Calculations on the reactant complex of the gas-phase reaction Ru(C2H5)Cp(CO) + Si(OH)(NH2)3 → RuH(OSi(NH2)3)(C2H5)Cp(CO) (singlet; second reactant: a molecular model of a silanol on nitride; surface modeled: silicon nitride) with PBE0-D3(BJ)//ωB97X-D3(BJ) (remark: not checked against measurements) yield a relative enthalpy ΔH at 298 K (isolated reactants taken as zero) of -54.7 kJ/mol. Calculations on the reactant complex of the gas-phase ligand exchange Rh(C2H4)2(acac) + AlH3 → RhH(C2H4)2 + AlH2(acac) (singlet; acac: acetylacetonate) with r²SCAN-D4//ωB97X-D3(BJ) (remark: not checked against measurements) yield a relative enthalpy ΔH at 298 K (isolated reactants taken as zero) of -80.7 kJ/mol. Calculations on an intermediate of the gas-phase ligand exchange Ni(CH2CHCH2)Cp + AlCl3 → Ni(CH2CHCH2)Cl + AlCpCl2 (S = 0, new bonds formed and old bonds not yet broken) with PW6B95-D3(BJ)//ωB97X-D3(BJ) (remark: not checked against measurements; spin-contaminated) yield a relative enthalpy ΔH at 298 K (isolated reactants taken as zero) of -77.6 kJ/mol. With r²SCAN-D4//ωB97X-D3(BJ), we obtain for an intermediate in the gas-phase ligand-exchange reaction RhCl(CO)2 + AlI3 → RhI(CO)2 + AlClI2 (S = 0, new bonds formed and old bonds not yet broken) (remark: not checked against measurements) a relative enthalpy ΔH at 298 K (isolated reactants taken as zero) of -190.2 kJ/mol. With PW6B95-D3(BJ)//ωB97X-D3(BJ), we obtain for the reactant complex of the gas-phase addition WOCl4 + NH3 → W(NH2)(OH)Cl4 (singlet) (remark: not checked against measurements) a relative enthalpy ΔH at 298 K (isolated reactants taken as zero) of -65.7 kJ/mol. With ωB97M-V//ωB97X-D3(BJ), we obtain for the product complex of the gas-phase oxygen transfer Rh(acac) + N2O → RhO(acac) + N2 (triplet; acac: acetylacetonate) (remark: not checked against measurements; a ground state's spin is unsure) a relative enthalpy ΔH at 298 K (isolated reactants taken as zero) of -265.0 kJ/mol. With PBE0-D3(BJ)//ωB97X-D3(BJ), we obtain for an intermediate in the gas-phase ligand-exchange reaction AlF3 + BH3 → AlHF2 + BH2F (S = 0, new bonds formed and old bonds not yet broken) (remark: not checked against measurements) a relative enthalpy ΔH at 298 K (isolated reactants taken as zero) of -94.9 kJ/mol. Calculations on the post-reaction complex of the ligand exchange Co(CH2CHCH2)(CO)3 + BH3 → CoH(CO)3 + BH2CH2CHCH2 in the gas phase (2S+1 = 1) with PBE0-D3(BJ)//ωB97X-D3(BJ) (remark: not checked against measurements) yield a relative enthalpy ΔH at 298 K (isolated reactants taken as zero) of -73.0 kJ/mol. Calculations on the reactant complex of the gas-phase protolysis RhCl(CO)2 + CH3OH → Rh(CH3O)(CO)2 + HCl (singlet) with PW6B95-D3(BJ)//ωB97X-D3(BJ) (remark: not checked against measurements) yield a relative enthalpy ΔH at 298 K (isolated reactants taken as zero) of -110.7 kJ/mol. Calculations on the reactant adduct in the vapor-phase ligand-exchange step AlF3 + SiH2Cl2 → AlClF2 + SiH2ClF (2S+1 = 1) with ωB97M-V//ωB97X-D3(BJ) (remark: not checked against measurements) yield a relative enthalpy ΔH at 298 K (isolated reactants taken as zero) of -59.0 kJ/mol. Calculations on the product complex of the gas-phase ligand exchange Rh(acac)3 + AlH3 → RhH(acac)2 + AlH2(acac) (singlet; acac: acetylacetonate) with ωB97M-V//ωB97X-D3(BJ) (remark: not checked against measurements) yield a relative enthalpy ΔH at 298 K (isolated reactants taken as zero) of -234.7 kJ/mol. With r²SCAN-D4//ωB97X-D3(BJ), we obtain for the entrance-channel complex of the gas-phase NiCl2 + H → NiCl + HCl abstraction (doublet spin state) (remark: not checked against measurements) a relative enthalpy ΔH at 298 K (isolated reactants taken as zero) of -169.0 kJ/mol. Calculations on the reactant complex of the gas-phase reaction Al(CH3CH(CH3)O)(CH3)2 + Si(OH)(OSiH3)3 → Al(CH3)2(OH) + Si(OSiH3)3(OCH(CH3)2) (singlet; second reactant: a molecular model of a lone silanol; surface modeled: silica) with ωB97M-V//ωB97X-D3(BJ) (remark: not checked against measurements) yield a relative enthalpy ΔH at 298 K (isolated reactants taken as zero) of -99.1 kJ/mol. Calculations on an intermediate in the mechanism of Rh(SiH3)(CO)2 + SiH3Cl formation from RhCl(CO)2 + Si2H6 by vapor-phase silylation (singlet, whose only reacting bonds are the old Rh-Cl and the new Rh-Si, off the path) with ωB97M-V//ωB97X-D3(BJ) (remark: not checked against measurements) yield a relative enthalpy ΔH at 298 K (isolated reactants taken as zero) of -131.0 kJ/mol. With PW6B95-D3(BJ)//ωB97X-D3(BJ), we obtain for the post-reactive complex for MoO2Br2 + Si(NH2)3 → MoO2Br + SiBr(NH2)3 (gas phase) (doublet; second reactant: a molecular model of a K centre, which is a threefold Si with an unpaired electron; surface modeled: silicon nitride) (remark: not checked against measurements) a relative enthalpy ΔH at 298 K (isolated reactants taken as zero) of -225.6 kJ/mol. Calculations on an intermediate of the gas-phase ligand exchange AlCl3 + Al(N(CH3)2)3 → Al(N(CH3)2)Cl2 + Al(N(CH3)2)2Cl (singlet, with both the old and the new bonds) with PBE0-D3(BJ)//ωB97X-D3(BJ) (remark: not checked against measurements) yield a relative enthalpy ΔH at 298 K (isolated reactants taken as zero) of -211.1 kJ/mol. Calculations on the reactant complex of the gas-phase reaction HfCl4 + cyclo[NHSiH2NHSiH2] → Hf(cyclo[NSiH2NHSiH2])Cl3 + HCl (singlet; second reactant: a molecular model of a silazane ring of two Si; surface modeled: silicon nitride) with PBE0-D3(BJ)//ωB97X-D3(BJ) (remark: not checked against measurements; a structure keeps a stray imaginary mode) yield a relative enthalpy ΔH at 298 K (isolated reactants taken as zero) of -86.4 kJ/mol. With PBE0-D3(BJ)//ωB97X-D3(BJ), we obtain for the product complex of the gas-phase ligand exchange Zn(C2H5)2 + AlI3 → Zn(C2H5)I + Al(C2H5)I2 (singlet) (remark: not checked against measurements) a relative enthalpy ΔH at 298 K (isolated reactants taken as zero) of -155.7 kJ/mol. Calculations on the reactant complex of the gas-phase oxidative addition CoCp(CO) + SiH2Cl2 → CoH(SiHCl2)Cp(CO) (triplet state) with PW6B95-D3(BJ)//ωB97X-D3(BJ) (remark: not checked against measurements) yield a relative enthalpy ΔH at 298 K (isolated reactants taken as zero) of -15.2 kJ/mol. With PBE0-D3(BJ)//ωB97X-D3(BJ), we obtain for the reactant complex of the gas-phase abstraction AlH(CH3)2 + O → Al(CH3)2 + OH (triplet) (remark: not checked against measurements) a relative enthalpy ΔH at 298 K (isolated reactants taken as zero) of -163.2 kJ/mol. Calculations on the reactant complex of the gas-phase abstraction Ru(PhEt)(chd) + H → Ru(cyclo[C(CH2CH2)CHCHCHCHCH])(chd) + H2 (doublet; PhEt: ethylbenzene, chd: 1,3-cyclohexadiene) with ωB97M-V//ωB97X-D3(BJ) (remark: not checked against measurements) yield a relative enthalpy ΔH at 298 K (isolated reactants taken as zero) of 2.5 kJ/mol. With r²SCAN-D4//ωB97X-D3(BJ), we obtain for the reactant complex of the gas-phase ligand exchange Rh(acac)3 + BH3 → RhH(acac)2 + BH2OC(CH3)(CHC(CH3)(O)) (singlet; acac: acetylacetonate) (remark: not checked against measurements) a relative enthalpy ΔH at 298 K (isolated reactants taken as zero) of -65.4 kJ/mol. Calculations on the reactant complex of the gas-phase ligand exchange MoH2Cp2 + AlCl3 → MoHCp2Cl + AlHCl2 (2S+1 = 1) with PW6B95-D3(BJ)//ωB97X-D3(BJ) (remark: not checked against measurements) yield a relative enthalpy ΔH at 298 K (isolated reactants taken as zero) of -151.8 kJ/mol. Calculations on the WCl5···Si(OCH3)(OSiH3)3 reactant complex on the gas-phase pathway to W(CH3O)Cl4 + SiCl(OSiH3)3 (doublet; second reactant: a molecular model of a methoxy group; surface modeled: silica) with PW6B95-D3(BJ)//ωB97X-D3(BJ) (remark: not checked against measurements; strong spin-orbit coupling is left out) yield a relative enthalpy ΔH at 298 K (isolated reactants taken as zero) of -84.9 kJ/mol.